Simulation summary

r2SCAN+rVV10 gives the band of the rock of CH3 bonded to Si (mixed with the antisymmetric Si-C stretch of CH3 bonded to Si; motion of the slab's own bonds; the 3rd highest in wavenumber of 3 such; 9 modes per cell) on SiO2(101) (α-cristobalite) terminated by 2.4 OH and 2.4 trimethylsilyloxy groups per nm² (cell area 1.6 nm²) (remark: one of several forms of this termination; less sure, as it couples to atoms that were held) a portion of the band attributable to the stated motion of 46 %.
r2SCAN+rVV10 predicts that the band of the antisymmetric Al-O stretch of OH bonded to two Al (one mode per cell) at the reacting site after the step O-H* + O-HfCl3* → (O)2HfCl2* + HCl (earlier: HfCl4 binds at O-H and loses Cl as HCl) on (0001)-oriented α-Al2O3 with a hydroxylated surface (15.3 bridging OH sites/nm²) (cell area 1.4 nm²) (remark: the product may have lower forms; less sure, as it couples to atoms that were held) has a portion of the band attributable to the stated motion of 40 %.